First-principles data

According to r2SCAN on r2SCAN+rVV10 geometries, an F atom (bonded to Mo; F-Mo 1.85 Å; one of 2 alike) of intact adsorbed MoF6 on O/TiN(111) (1 ML in bulk-continuation N sites, 1/3 of the O present as OH) (adsorbate coverage of 1.08 per nm²) (remark: an idealized termination; may be in another magnetic state; a bond of the surface opens; a charge-transfer final state, so the main line may lie higher) has a Bader charge of F with the core hole (hole charge included) of 0.03 e and a Bader electrons gained by the adsorbate upon core-hole creation (overestimates the charge transfer) of 0.91.

According to r2SCAN on r2SCAN+rVV10 geometries, an F atom (bonded to Hf) of intact adsorbed HfF4 on adsorbate-free Ru(0001) (adsorbate coverage of 0.99 per nm²) has a Bader charge on F in the ground state of -0.69 e, a Bader charge of F with the core hole (hole charge included) of 0.02 e and a Bader electrons gained by the adsorbate upon core-hole creation (overestimates the charge transfer) of 0.63.